{"formula": "V_O with H and F added, near the amorphous SiO2/amorphous InGaZnO4 interface", "case": "depth in a-SiO2 = 5.6 Å, relative to interface 1", "xc": "HISS", "remark": "one site in one model; shallow levels aren't counted", "stable charge q between the valence and conduction band edges of a-InGaZnO4 [e]": 2}
{"formula": "an O vacancy with added H near the interface of amorphous Al2O3 on amorphous InGaZnO4", "case": "1.2 Å into the amorphous Al2O3 from interface 1", "xc": "HSE", "remark": "one site in one model; shallow levels aren't counted; the passivant doesn't stay bonded at the defect; includes a wider rearrangement of the stack", "stable charge q between the valence and conduction band edges of a-InGaZnO4 [e]": 3}